Computed values

r2SCAN+rVV10 predicts that the band of the rock of CH2 bonded to C and N (mixed with the rock of CH3 bonded to C; the lower in wavenumber of 2 such; 3 modes per cell) at the reacting site after the step O-H* + Hf(NEtMe)4 → O-Hf(NEtMe)3* + HNEtMe on Si(100)-2×1 saturated with one OH and one H per dimer (OH groups aligned on one side of the row) (A_cell = 1.2 nm²) (remark: not checked against measurements; this method's intensities are noisy on Si and Ge, and weak ones by twofold or more; the product may have lower forms) has an infrared intensity (per cell, field normal to the surface) of 2.7 km/mol.

DFT (PBEsol) predicts that the band of the bend of CH bonded to two C and Ru (mixed with the Si-O stretch of OH bonded to Ru and Si; the 5th highest in wavenumber of 5 such; 7 modes per cell) at the reacting site after the step O-H* + RuCp2 → O-Ru(C5H5)* + CpH on hydroxylated α-cristobalite SiO₂(101) (single silanols, 4.9 OH/nm²) (A_cell = 1.6 nm²) (remark: not checked against measurements; the product may have lower forms) has an infrared intensity (per cell, field normal to the surface) of 94 km/mol.

DFT (PBEsol) predicts that the band of the O-H stretch of hydrogen-bonded OH bonded to two Hf (the highest in wavenumber of 3 such; one mode per cell) at the reacting site after the step (O)2HfCl2* + H2O → (O)2HfCl(OH)* + HCl (earlier: HfCl4 binds at O-H and loses Cl as HCl, then the grafted group loses Cl as HCl to another O-H) on OH-covered monoclinic HfO₂(-111) (2.3 terminal OH nm⁻², 2.3 bridging OH nm⁻²) (A_cell = 1.3 nm²) (remark: not checked against measurements; the product may have lower forms) has an infrared intensity (per cell, field normal to the surface) of 67 km/mol.

rev-vdW-DF2 gives the band of the rock of NH2 bonded to Al (mixed with the wag of NH2 bonded to Al; rock of NH3 bonded to Al; the highest in wavenumber of 3 such; 5 modes per cell) on AlN(0001) covered by 3/4 ML NH₂ + 1/4 ML NH₃ at Al atop sites (A_cell = 1.0 nm²) (remark: not checked against measurements; the slab has an unscreened polarization field) an infrared intensity (per cell, field normal to the surface) of 24 km/mol.

DFT (PBEsol) predicts that the band of the antisymmetric deformation of SiH3 bonded to Ge (4 modes per cell) at the reacting site after the step Si2H6(g) → SiH3* + SiH3* (at the two atoms of one dimer (bare Ge and bare Ge)) on (001) face of germanium (2×1 structure, rest of the surface covered with H) (A_cell = 2.6 nm²) (remark: not checked against measurements; the product may have lower forms; rough, from few k-points) has an infrared intensity (per cell, summed over both in-plane directions) of 250 km/mol.

DFT (PBEsol) predicts that the band of the O-H stretch of hydrogen-bonded OH bonded to two Al (the 3rd highest in wavenumber of 4 such; one mode per cell) at the reacting site before the step O-H* + O-MoF5* → (O)2MoF4* + HF (earlier: MoF6 binds at O-H and loses F as HF) on hydroxyl-terminated α-Al₂O₃(0001) (15.3 μ-OH/nm²) (A_cell = 1.4 nm²) (remark: not checked against measurements; rough, from few k-points) has an infrared intensity (per cell, summed over both in-plane directions) of 720 km/mol.

DFT (PBEsol) predicts that the band of the skeletal bend at CH bonded to two C and Hf (mixed with the skeletal bend at Hf bonded to five C and three N; bend of CH bonded to two C and Hf; the higher in wavenumber of 2 such; 2 modes per cell) at the reacting site after the step N-H* + HfCp(NMe2)3 → N-Hf(C5H5)(NMe2)2* + HNMe2 on β-Si3N4(0001) with 6.0 NH2 and 6.0 NH per nm² (1.5 nm² cell) (remark: not checked against measurements; the product may have lower forms; rough, from few k-points) has an infrared intensity (per cell, summed over both in-plane directions) of 1.8 km/mol.

rev-vdW-DF2 gives the band of the skeletal bend at N bonded to two C and two Ru (mixed with the antisymmetric Ru-N stretch of N bonded to two C and two Ru; skeletal bend at Ru bonded to N and 9 Ru; the 2nd highest in wavenumber of 3 such; one mode per cell) at the reacting site before the step NMe2* + H* → HNMe2 (earlier: HNMe2 dissociates at a bond to H) on clean Ru(0001) surface (A_cell = 1.0 nm²) (remark: not checked against measurements) an infrared intensity (per cell, field normal to the surface) of 0.0 km/mol.